Ga3Al2N4P (space group Cm), -1% biaxial strain in the (010) plane by PBEsol (remark: without LO-TO splitting) -> maximum zone-center phonon frequency (no LO-TO splitting) 695 1/cm